Simulation summary

Q: What does r2SCAN+rVV10 with HSE06 band edges give for a KCl(110)/Gd2O3(110) junction (remark: 4f levels left out)?
A: The valence band offset (KCl relative to Gd2O3) is -1.53 eV and the conduction band offset (KCl relative to Gd2O3) is -0.325 eV.

Q: What does r2SCAN+rVV10 with HSE06 band edges give for a RbH(100)/GeS(100) junction?
A: The valence band offset (RbH relative to GeS) is -0.624 eV and the conduction band offset (RbH relative to GeS) is 1.59 eV.